DFT results

low-density a-InGaZnO4 model with ρ = 4.75 g·cm⁻³, O atom (bonded to 1 In and 2 Ga; 3.34 Å from the defect) at an O vacancy (charge 0; the missing O was bonded to 1 In, 1 Ga and 2 Zn; nearest metals Zn at 2.1 Å, Ga at 2.2 Å, In at 2.3 Å, Zn at 2.4 Å and Zn at 3.0 Å) by r2SCAN meta-GGA (remark: not checked against measurements; a learned potential made the glass; with the core hole its sign may differ) => initial-state ΔBE(O 1s) vs. the O mean in the defect-free film 0.32 eV, ΔEB(O 1s, initial state) with respect to the same site in the defect-free cell -0.06 eV